crystal & case & functional & remark & result \\
\hline
clean (111) facet of Cu & reaction MeSH → CH3S* + H* (by C-H scission; MeSH = methanethiol), 0.88 nm² cell & r²SCAN+rVV10 & - & d$_{TS}$(C–H) of the bond cleaved in the reaction 1.68 Å; lower limit of the transition-state imaginary frequency 1004 cm⁻¹ \\
clean (110) facet of Mo & reaction Ta(NtBu)(NMe2)3 → C10H26N4Ta* + H* (by C-H scission; Ta(NtBu)(NMe2)3 = (tert-butylimido)tris(dimethylamido)tantalum), 1.12 nm² cell & r²SCAN+rVV10 & crowded by its periodic images & d$_{TS}$(C–H) of the bond cleaved in the reaction 1.39 Å; lower limit of the transition-state imaginary frequency 954 cm⁻¹ \\
clean (110) facet of W & reaction Ru(EtCp)(NC4H4) → C11H12NRu* + H* (by C-H scission; Ru(EtCp)(NC4H4) = (ethylcyclopentadienyl)(pyrrolyl)ruthenium), 1.13 nm² cell & r²SCAN+rVV10 & - & d$_{TS}$(C–H) of the bond cleaved in the reaction 1.45 Å; lower limit of the transition-state imaginary frequency 983 cm⁻¹; ZPE correction to E$_{TS}$ (reference: separated reactants) -0.27 eV \\
bare Ru(0001) & reaction Ru(EtCp)(dmpd) → C14H19Ru* + H* (by C-H scission; Ru(EtCp)(dmpd) = (2,4-dimethylpentadienyl)(ethylcyclopentadienyl)ruthenium), 1.01 nm² cell & r²SCAN+rVV10 & - & d$_{TS}$(C–H) of the bond cleaved in the reaction 1.41 Å; lower limit of the transition-state imaginary frequency 825 cm⁻¹; ZPE correction to E$_{TS}$ (reference: separated reactants) -0.28 eV \\